Calculated properties

formula & space group & case & theory & remark & result \\
\hline
ZnInGaO$_4$ & R3m & Na-for-In substitution (Na$_{\mathrm{In}}$), ordered model, charge q = 0, n$_{def}$ = 1×10²⁰ cm⁻³ & PBEsol (partly with r²SCAN force constants) + T-matrix and Boltzmann transport & the same calculation in r2SCAN missed its lab check; the real, disordered material conducts heat much less well & avg. phonon-defect scattering rate (ΔIFC only, f = 0.5 THz) 0.19 ns⁻¹; avg. phonon-defect scattering rate (ΔIFC only, f = 1 THz) 3.9 ns⁻¹; avg. phonon-defect scattering rate (ΔIFC only, f = 1.5 THz) 30 ns⁻¹; avg. phonon-defect scattering rate (ΔIFC only, f = 2 THz) 97 ns⁻¹; avg. phonon-defect scattering rate (ΔIFC only, f = 3 THz) 120 ns⁻¹; avg. phonon-defect scattering rate (ΔIFC only, f = 4 THz) 100 ns⁻¹ \\
4H-SiC & P6$_3$mc & Pt at an interstitial site (Pt$_{\mathrm{i}}$), 4H, charge q = 0, n$_{def}$ = 1 × 10²⁰ cm⁻³ & HSE06 (partly with r²SCAN force constants) + T-matrix and Boltzmann transport & the same calculation in r2SCAN missed its lab check; from a small supercell, whose images affect the defect strongly & avg. phonon-defect scattering rate (ΔIFC only, f = 2 THz) 1.0 ns⁻¹; avg. phonon-defect scattering rate (ΔIFC only, f = 3 THz) 8.0 ns⁻¹; avg. phonon-defect scattering rate (ΔIFC only, f = 4 THz) 57 ns⁻¹; avg. phonon-defect scattering rate (ΔIFC only, f = 6 THz) 180 ns⁻¹; avg. phonon-defect scattering rate (ΔIFC only, f = 8 THz) 160 ns⁻¹; avg. phonon-defect scattering rate (ΔIFC only, f = 12 THz) 140 ns⁻¹ \\
zinc blende InP & - & B-for-P substitution (B$_{\mathrm{P}}$), defect conc. 1E20/cm³, zero charge, 2 unpaired e⁻ & r²SCAN + T-matrix and Boltzmann transport & this method missed its lab check; leaves out scattering by the defect's spin or reorientation; rough, as its electronic state depends on the k-points; sensitive to a small gap between the defect's levels & avg. phonon-defect scattering rate (ΔIFC only, f = 0.5 THz) 0.99 ns⁻¹; avg. phonon-defect scattering rate (ΔIFC only, f = 1 THz) 250 ns⁻¹; avg. phonon-defect scattering rate (ΔIFC only, f = 1.5 THz) 51 ns⁻¹; avg. phonon-defect scattering rate (ΔIFC only, f = 2 THz) 58 ns⁻¹; avg. phonon-defect scattering rate (ΔIFC only, f = 3 THz) 52 ns⁻¹ \\
monoclinic Ga$_2$O$_3$ & - & Ni at an interstitial site (Ni$_{\mathrm{i}}$), charge state +2, 2 unpaired electrons, free-carrier scattering neglected, defect concentration 1 × 10²⁰ cm⁻³ & r²SCAN + T-matrix and Boltzmann transport & this method missed its lab check on dopants that give free carriers; the defect's scattering is probably a little low; leaves out scattering by the defect's spin or reorientation & avg. phonon-defect scattering rate (ΔIFC only, f = 1.5 THz) 3.9 ns⁻¹; avg. phonon-defect scattering rate (ΔIFC only, f = 2 THz) 16 ns⁻¹; avg. phonon-defect scattering rate (ΔIFC only, f = 3 THz) 130 ns⁻¹; avg. phonon-defect scattering rate (ΔIFC only, f = 4 THz) 140 ns⁻¹; avg. phonon-defect scattering rate (ΔIFC only, f = 6 THz) 150 ns⁻¹ \\
monoclinic ZrO$_2$ & - & H-for-O substitution (H$_{\mathrm{O}}$), three-coordinate oxygen site, charge state -1, defect density 1 × 10^20 cm^-3, without electron-phonon scattering & HSE06 (partly with r²SCAN force constants) + T-matrix and Boltzmann transport & the same calculation in r2SCAN missed its lab check on dopants that give free carriers; the defect's scattering is probably a little low; the change in the bonds probably reaches beyond the atoms calculated; the host's anharmonic force constants fit less well than usual & avg. phonon-defect scattering rate (ΔIFC only, f = 1.5 THz) 2.7 ns⁻¹; avg. phonon-defect scattering rate (ΔIFC only, f = 2 THz) 12 ns⁻¹; avg. phonon-defect scattering rate (ΔIFC only, f = 3 THz) 86 ns⁻¹; avg. phonon-defect scattering rate (ΔIFC only, f = 4 THz) 98 ns⁻¹; avg. phonon-defect scattering rate (ΔIFC only, f = 6 THz) 100 ns⁻¹; avg. phonon-defect scattering rate (ΔIFC only, f = 8 THz) 120 ns⁻¹ \\
α-Al2O3 & R-3c & Se on O's site, charge +4, Se relaxed off the site, like an interstitial beside a vacancy, no free-carrier scattering, 1e20 defects/cm³ & r²SCAN + T-matrix and Boltzmann transport & this method missed its lab check on dopants that give free carriers; the defect's scattering is probably a little low & avg. phonon-defect scattering rate (ΔIFC only, f = 2 THz) 3.0 ns⁻¹; avg. phonon-defect scattering rate (ΔIFC only, f = 3 THz) 16 ns⁻¹; avg. phonon-defect scattering rate (ΔIFC only, f = 4 THz) 69 ns⁻¹; avg. phonon-defect scattering rate (ΔIFC only, f = 6 THz) 380 ns⁻¹; avg. phonon-defect scattering rate (ΔIFC only, f = 8 THz) 370 ns⁻¹; avg. phonon-defect scattering rate (ΔIFC only, f = 12 THz) 300 ns⁻¹ \\
beta-Si$_3$N$_4$ & P6$_3$/m & Sr-for-Si substitution (Sr$_{\mathrm{Si}}$), defect charge -2, off-center Sr resembling an interstitial next to a vacancy, scattering by free carriers excluded, 1e20 defects per cm³ & r²SCAN + T-matrix and Boltzmann transport & this method missed its lab check on dopants that give free carriers; the defect's scattering is probably a little low; this method makes the pure crystal's conductivity far too high & avg. phonon-defect scattering rate (ΔIFC only, f = 2 THz) 1.7 ns⁻¹; avg. phonon-defect scattering rate (ΔIFC only, f = 3 THz) 23 ns⁻¹; avg. phonon-defect scattering rate (ΔIFC only, f = 4 THz) 89 ns⁻¹; avg. phonon-defect scattering rate (ΔIFC only, f = 6 THz) 190 ns⁻¹; avg. phonon-defect scattering rate (ΔIFC only, f = 8 THz) 220 ns⁻¹; avg. phonon-defect scattering rate (ΔIFC only, f = 12 THz) 190 ns⁻¹ \\
cubic AlP & - & Cr-for-Al substitution (Cr$_{\mathrm{Al}}$), charge state +1, 2 unpaired electrons, free-carrier scattering neglected, defect concentration 1 × 10²⁰ cm⁻³ & HSE06 (partly with r²SCAN force constants) + T-matrix and Boltzmann transport & the same calculation in r2SCAN missed its lab check on dopants that give free carriers; the defect's scattering is probably a little low; leaves out scattering by the defect's spin or reorientation & avg. phonon-defect scattering rate (ΔIFC only, f = 1 THz) 0.064 ns⁻¹; avg. phonon-defect scattering rate (ΔIFC only, f = 1.5 THz) 0.35 ns⁻¹; avg. phonon-defect scattering rate (ΔIFC only, f = 2 THz) 1.2 ns⁻¹; avg. phonon-defect scattering rate (ΔIFC only, f = 3 THz) 7.3 ns⁻¹; avg. phonon-defect scattering rate (ΔIFC only, f = 4 THz) 36 ns⁻¹; avg. phonon-defect scattering rate (ΔIFC only, f = 6 THz) 49 ns⁻¹ \\
zinc blende GaSb & F$\bar{4}$3m & Zn at an interstitial site (Zn$_{\mathrm{i}}$), neutral, defect concentration 1 × 10²⁰ cm⁻³ & r²SCAN + T-matrix and Boltzmann transport & this method missed its lab check & avg. phonon-defect scattering rate (ΔIFC only, f = 0.5 THz) 0.12 ns⁻¹; avg. phonon-defect scattering rate (ΔIFC only, f = 1 THz) 5.0 ns⁻¹; avg. phonon-defect scattering rate (ΔIFC only, f = 1.5 THz) 72 ns⁻¹; avg. phonon-defect scattering rate (ΔIFC only, f = 2 THz) 50 ns⁻¹; avg. phonon-defect scattering rate (ΔIFC only, f = 3 THz) 11 ns⁻¹ \\
wurtzite ZnO & - & Co-for-Zn substitution (Co$_{\mathrm{Zn}}$), charge state +1, 4 unpaired electrons, free-carrier scattering neglected, defect concentration 1 × 10²⁰ cm⁻³ & r²SCAN + T-matrix and Boltzmann transport & this method missed its lab check on dopants that give free carriers; the defect's scattering is probably a little low; leaves out scattering by the defect's spin or reorientation; the change in the bonds probably reaches beyond the atoms calculated; the longest shear waves are probably too slow & avg. phonon-defect scattering rate (ΔIFC only, f = 0.5 THz) 0.0077 ns⁻¹; avg. phonon-defect scattering rate (ΔIFC only, f = 1 THz) 0.097 ns⁻¹ \\